DFT results

Within PET-MAD-S 1.6 (machine-learned potential), TlAgCsFrCl6 [F-43m] is found to have a compression modulus of 35 GPa.

Mg2Zn3 [R-3m] was studied in PBEsol, where its compression modulus equals 54 GPa.

LaRb3Cl6 [R-3] was studied in WC, where its compression modulus equals 15 GPa.

Within LDA, Zn2MgS2Se [I-4m2] is found to have a compression modulus of 78 GPa.

Within PET-OMAD-S (machine-learned potential), VZr2B4 [Immm] is found to have a compression modulus of 196 GPa.

Within PBEsol, Ni3Ca2SrSi6 [C2/m] is found to have a compression modulus of 90 GPa.

Sr2Ag6Al3Ga [P-6m2] was studied in MACE-MPA-0 (machine-learned potential), where its compression modulus equals 54 GPa.

Na2RbP [Pmmn] was studied in PBEsol, where its compression modulus equals 17 GPa.

Within SevenNet-0 (machine-learned potential), Ga4YSr [I-4m2] is found to have a compression modulus of 52 GPa.

InCu2BS4 [I-4] was studied in PET-OMAD-S (machine-learned potential), where its compression modulus equals 92 GPa.

Ca5SeS3Te [Cm] was studied in PBEsol, where its compression modulus equals 53 GPa.

Within r2SCAN, Nb [Fd-3m] is found to have a compression modulus of 178 GPa. Experiment gives Nb (bcc, Im-3m) a bulk modulus of 170 GPa.

Pt2NbAl [P4/mmm] was studied in LDA, where its compression modulus equals 243 GPa.

magnesium germanium nitride [R-3m] was studied in LDA, where its compression modulus equals 215 GPa.

Within PBEsol, Ga4P2AsSb [Pmm2] is found to have a compression modulus of 70 GPa.

Within PBEsol, NiCu2Pt3Nb6 [C2/m] is found to have a compression modulus of 222 GPa.